DFT results

Calculations on Zr2Al3 (110) (space group P4/m) (d_slab = 9.4 Å) with r²SCAN+D3(BJ) (remark: doubtful: it includes the strain energy of another functional's geometry) yield a surface energy of 2.5 J/m2.